DFT results

Task: estimate the PET-OMat-S (machine-learned potential) result for Co1 Sn5 U1 in P4/mmm (remark: without LO-TO splitting).
Answer: highest zone-center phonon frequency 169 cm⁻¹

Q: What does DFT (PBEsol) give for P2 Sr1 Tl2 in P6_3/mmc (remark: without LO-TO splitting)?
A: The highest zone-center phonon frequency is 243 cm⁻¹.

Q: What does SevenNet-0 (machine-learned potential) give for Co1 Ni5 in P-62m (remark: without LO-TO splitting)?
A: The highest zone-center phonon frequency is 315 cm⁻¹.

Task: estimate the PET-OMat-S (machine-learned potential) result for Fe1 Pd1 Sb1 in P4/nmm (remark: without LO-TO splitting).
Answer: highest zone-center phonon frequency 229 cm⁻¹

Task: estimate the MACE-MPA-0 (machine-learned potential) result for ordered Ag2Ga2.5Al0.5 in P4/mmm (remark: without LO-TO splitting).
Answer: highest zone-center phonon frequency 188 cm⁻¹

Q: What does SevenNet-l3i5 (machine-learned potential) give for YPt2P2 in P4/nmm (remark: without LO-TO splitting)?
A: The highest zone-center phonon frequency is 329 cm⁻¹.

Task: estimate the r2SCAN+D3(BJ) result for C2H6N10S2 in P-1 (remark: without LO-TO splitting).
Answer: highest zone-center phonon frequency 3008 cm⁻¹

Task: estimate the r2SCAN meta-GGA result for B2 AgSc in Pm-3m (remark: without LO-TO splitting).
Answer: highest zone-center phonon frequency 166 cm⁻¹